Within r²SCAN+D4, GeI$_{2}$Br [C2/m] is found to have a heat of formation of -0.42 eV per atom. Within DFT-PBE, LiMgPtSn [F$\bar{4}$3m] is found to have a heat of formation of -0.66 eV per atom. K$_{3}$AuSe$_{2}$ [R$\bar{3}$c] was studied in DFT-PBE, where its heat of formation equals -0.99 eV per atom. Within DFT-r2SCAN, AcAu$_{2}$ [I4$_{1}$/amd] is found to have a heat of formation of -0.88 eV per atom. Lu$_{2}$Y$_{3}$P$_{4}$ [R$\bar{3}$m] was studied in r²SCAN+rVV10, where its heat of formation equals -1.61 eV per atom. Cu3PaTe4 [P-43m] was studied in DFT-r2SCAN, where its heat of formation equals -0.29 eV per atom. Within r²SCAN+U, Cu$_{3}$CoO$_{6}$ [R3] is found to have a heat of formation of -0.78 eV per atom. Mn$_{3}$CuP$_{2}$ [P$\bar{4}$m2] was studied in DFT-r2SCAN, where its heat of formation equals -0.41 eV per atom. BiCuGa$_{2}$Te$_{2}$ [I$\bar{4}$m2] was studied in DFT-HSE06, where its heat of formation equals -0.28 eV per atom. NbNiSn [P63/mmc] (no spin) was studied in DFT-r2SCAN, where its heat of formation equals -0.16 eV per atom. MnGeCl$_{4}$ [Fdd2] was studied in r²SCAN+U, where its heat of formation equals -1.20 eV per atom. Nb$_{2}$VPt [Ama2] was studied in DFT-PBE, where its heat of formation equals -0.39 eV per atom. Within DFT-HSE06, Pd$_{2}$TeO$_{6}$ [P312] is found to have a heat of formation of -0.55 eV per atom. LuGa$_{2}$ [Imma] was studied in DFT-r2SCAN, where its heat of formation equals -0.63 eV per atom. cesium germanium chloride (CsGeCl$_{3}$) [Pm] was studied in HSEsol, where its heat of formation equals -1.43 eV per atom. Be$_{2}$ThB$_{2}$O$_{7}$ [Pmn2$_{1}$] was studied in DFT-HSE06, where its heat of formation equals -2.98 eV per atom.